First-principles data

Calculations on a free pair of neutral lanthanum and lead atoms (lowest-energy state found, separate α and β spatial orbitals) with scalar-relativistic ωB97M-V (remark: unlike r2SCAN's) yield a net number of unpaired spins (0.7 Å apart) of 3.